Compound, Symmetry, System, Functional, Remark, Enthalpy of formation [eV atom⁻¹], lab value
rutile SnO2, -, -, r²SCAN, doubtful: it includes the strain energy of another functional's geometry, -1.90, "formation enthalpy -577.63 kJ/mol (tetragonal, 298 K)"
Cu2CdSn, P-6m2, -, GGA-PBE, -, 0.07, -
HfTe2, P-3m1, -, PET-OMAD-S (machine-learned potential), doubtful: it includes the strain energy of another functional's geometry, -0.83, -
trigonal PtSeTe, P3m1, "2D sheet, layer number N = 1", rev-vdW-DF2, -, -0.22, -
Ge2SSe, P21/m, -, SCAN, doubtful: it includes the strain energy of another functional's geometry, -0.23, -
LiLaCdP2, Pmmm, -, GGA-PBEsol, -, -0.80, -
orthorhombic HfSnO4, Cmmm, -, LDA, -, -3.00, -
tetragonal BaPbTi2O6, I4mm, -, LDA, doubtful: it includes the strain energy of another functional's geometry, -2.99, -